| Compound | Space group | System | Method | Remark | Result |
|---|---|---|---|---|---|
| NpNi2Si2 | #139 | +2.25% biaxial strain in the (110) plane | r2SCAN | - | average DOS within approximately ±0.4 eV of the Fermi level 0.827 states/eV per atom; spin polarisation near the Fermi level -10.17 % |
| Sr5Ga5Pb | #187 | - | PBEsol | - | average DOS within approximately ±0.4 eV of the Fermi level 0.379 states/eV per atom |
| Co3PdTe8 | #12 | +1.6% uniaxial strain along [010] | r2SCAN | - | average DOS within approximately ±0.4 eV of the Fermi level 0.467 states/eV per atom; strain-induced change in total energy 1.536 meV/atom; σ_uniaxial (tensile > 0) 1.143 GPa |
| FeZn12 | #204 | - | HSE06 | - | average DOS within approximately ±0.4 eV of the Fermi level 0.265 states/eV per atom; spin polarisation near the Fermi level 2.98 %; largest on-site spin moment 2.943 Bohr magnetons |
| Sc6Zn5Si | Cmmm | - | PBEsol | doubtful: the average over energy may be far from the value at the Fermi level itself, and can even change the other way | average DOS within approximately ±0.4 eV of the Fermi level 0.726 states/eV per atom |
| CaAuZn | #62 | - | HSE12s+SOC | - | average DOS within approximately ±0.4 eV of the Fermi level 0.436 states/eV per atom |
| ZrMoN2 | P3m1 | - | PBEsol | - | average DOS within approximately ±0.4 eV of the Fermi level 0.542 states/eV per atom |
| Ag3AlB8 | #191 | - | SG4 | - | average DOS within approximately ±0.4 eV of the Fermi level 0.233 states/eV per atom |
| MgCd2Y3Au2Ag | #38 | Amm2 order with 33% unlike pairs | HSE06 | - | average DOS within approximately ±0.4 eV of the Fermi level 0.564 states/eV per atom |
| Cu9Hg2Ge | #123 | - | PBEsol | - | average DOS within approximately ±0.4 eV of the Fermi level 0.276 states/eV per atom |
| Sb3Te4 | #176 | - | r2SCAN | - | average DOS within approximately ±0.4 eV of the Fermi level 0.489 states/eV per atom |
| Co2Ni3Pt3Al4 | #6 | at 15 GPa | v2-sregTM | - | average DOS within approximately ±0.4 eV of the Fermi level 0.671 states/eV per atom; spin polarisation near the Fermi level -26.18 %; largest on-site spin moment 1.302 Bohr magnetons |